* ordered Hg0.25Zn0.75Te0.25S0.75 (Cm, No. 8): WC m_e* 0.11 m0
* Li2BeCl4 (I-42m, No. 121): PBEsol m_e* 0.49 m0
* Bi2LuNaO6 (R3, No. 146): BLYP m_e* 0.55 m0
* ordered Sc0.2Al0.4Ga0.4N (R3m, No. 160): LDA (remark: doubtful) m_e* 1.07 m0
* ordered In0.8Ga0.2P0.8As0.2 (I-4m2, No. 119): PBEsol m_e* 0.04 m0
* AlNbO4 (F-43m): r²SCAN+D3(BJ)-ATM m_e* 2.38 m0
* Ga4BP5 (I-4m2, No. 119): r2SCAN m_e* 0.36 m0
* ZnSiN2 (I-42d): r2SCAN m_e* 0.35 m0
* MgCs2I3Br (Immm, No. 71): vdW-DF-C09 m_e* 0.41 m0
* Y2Ba2O5 (C2/m, No. 12): r2SCAN m_e* 0.71 m0
* MgHg3Zn2S2Se4 (P1): r²SCAN+D4 m_e* 0.08 m0
* SrTa2S4O2 (C2): r2SCAN (remark: doubtful) m_e* 1.40 m0
* AuNaS2 (P4/mbm, No. 127): BEEF-vdW m_e* 0.73 m0
* NaRbSeO4 (I-4): r2SCAN m_e* 0.62 m0
* BiAg2GaS4 (I-4): MS-B86bl m_e* 0.63 m0
* SrPdO3 (C2/m): LMBJ m_e* 1.79 m0
* Pt2ZnBaO6 (Amm2, No. 38): TASK m_e* 1.21 m0
* Zn2SrF6 (C2/m, No. 12): vdW-DF-cx m_e* 0.55 m0
* CuLi4PBrCl (Imm2, No. 44): optPBE-vdW m_e* 0.59 m0
* MgAl2Se4 (P-42m): PBEsol+D3(BJ) m_e* 0.25 m0
* Cu2GeO3 (Cc, No. 9): TASK m_e* 0.62 m0
* Al4GaAs5 (Imm2): OFR2 (remark: doubtful) m_e* 0.33 m0
* Sr6STeSe4 (C2/m, No. 12): SOGGA11 (remark: doubtful) m_e* 0.38 m0
* ordered Ga0.6Al0.4P0.6As0.4 (R3m, No. 160): MGGAC m_e* 0.36 m0
* K3H3BrCl2I3 (P1, No. 1): PBEsol m_e* 0.39 m0
* Pb2CaBr6 (C2/m, No. 12): vdW-DF-C09 m_e* 0.50 m0
* BeCd2STe2 (P63mc): PBEsol (remark: doubtful: the gap is so narrow that the bands may be inverted) m_e* 0.10 m0
* GaIn5P5As (P3m1, No. 156): r2SCAN m_e* 0.08 m0
* InHg2CsSe4 (I222, No. 23): PBEsol m_e* 0.28 m0
* ScAuS2 (R3m): vdW-DF3-opt1 m_e* 0.41 m0
* AlNa2H5 (P4/mmm, No. 123): r2SCAN m_e* 0.45 m0
* ZnSbO2I (P21/m, No. 11): AM05+U (remark: doubtful) m_e* 1.08 m0